compound & symmetry & case & functional & remark & result \\
\hline
VNbWC3 & I4mm & +1.5% uniaxial strain along [100] & HSE & - & electronic density of states near the Fermi level (within about 0.2 eV) 0.354 states/eV per atom; ΔE vs. the undeformed cell 3.812 meV atom⁻¹; σ$_{uniaxial}$ (tensile > 0) 7.900 GPa \\
Sr$_2$CN$_2$ClBr & Cm, #8 & - & OFR2 & - & conduction-band effective mass 0.46 m_e \\
TiAg$_3$Te$_4$ & P-43m, #215 & - & DFT-LDA & doubtful: it includes the strain energy of another functional's geometry & ΔE$_f$ -0.18 eV/atom \\
Rb$_2$ScInBr$_6$ & R3, #146 & lattice parameters set to K$_2$ScInBr$_6$ values & HSEsol+SOC & - & calculated minimum direct energy gap 3.119 eV \\